Computed values

compound; symmetry; case; functional; volume [Å³ per atom]
Co6N; P-31m; spins ferromagnetic; PBEsol; 9.8
tetragonal AgCuPS4; I-4; -; r2SCAN; 21.6
tetragonal Na2PbSiSe4; I-42m; -; PBEsol; 26.5
tetragonal YMgAsO; P4/nmm; -; MACE-MPA-0 (machine-learned potential); 18.2
CuAlTe2; Pmn21; -; PBEsol; 27.1
HfZr2N; Immm; -0.75% biaxial strain in the (001) plane; r2SCAN; 17.9
tetragonal MoWIr4In2; P4/mmm; -; PBEsol; 15.6
monoclinic Rb2K2AgAuP2; Pm; (010) plane strained biaxially by -1.5%; MACE-MPA-0 (machine-learned potential); 29.8